First-principles data

Task: estimate the r²SCAN result for Zr2Ni12P7 (space group P-6).
Answer: interband ε2 (3 eV) 13 and interband ε2 (5 eV) 7.9

Q: What does r²SCAN+U give for Cu2NiO3 (space group Pmmn)?
A: The shear modulus is 61.0 GPa, the Young's modulus is 158 GPa, the Poisson ratio is 0.29, the density is 6.59 g/cm³, the hydrostatic bulk modulus is 116 GPa and the universal anisotropy index is 0.95.

Q: What does r²SCAN+rVV10 give for Cs2BeBr4 (space group Pnma)?
A: The mean Bader charge (Cs) is 0.85 e, the mean Bader charge (Be) is 1.69 e and the mean Bader charge (Br) is -0.85 e.

Q: What does r²SCAN shifted to the HSE06 gap with spin–orbit coupling give for rhombohedral LiBi$_{2}$TaS$_{6}$ (space group R3, no. 146)?
A: The theoretical onset above band gap is 0.04 eV, the onset of direct absorption at 10 per μm is 1.88 eV, the direct absorption at 589 nm is 26 per μm and the efficiency of an ideal solar cell 0.5 μm thick by direct absorption is 29.1 %.

Task: estimate the r²SCAN+rVV10 result for triclinic C$_{7}$H$_{12}$N$_{6}$ (space group P$\bar{1}$, no. 2).
Answer: energy above hull 202 meV/atom, cohesive energy 4.47 eV/atom and density 1.52 g/cm³

Task: estimate the r²SCAN result for Rh2InSi2 (space group I4/mmm).
Answer: field gradient Vzz (Si) -2.64 ×10²¹ V/m² and field gradient's asymmetry (Si) 0.00

Q: What does r²SCAN give for triclinic ZnTiSb$_{2}$O$_{6}$ (space group P1, no. 1)?
A: The elastic constant (C24) is 4.0 GPa, the elastic constant (C25) is -22.0 GPa, the elastic constant (C26) is -4.4 GPa, the elastic constant (C34) is 4.5 GPa, the elastic constant (C35) is -21.8 GPa and the elastic constant (C36) is -3.6 GPa.

Q: What does r²SCAN give for tetragonal Fe$_{2}$NiPd (space group I4/mmm, no. 139)?
A: The field gradient Vzz (Fe) is 3.18 ×10²¹ V/m², the field gradient's asymmetry (Fe) is 0.00, the field gradient Vzz (Ni) is 0.97 ×10²¹ V/m², the field gradient's asymmetry (Ni) is 0.00, the quadrupole coupling size (Ni) is 3.79 MHz and the highest NQR line (Ni) is 1.89 MHz.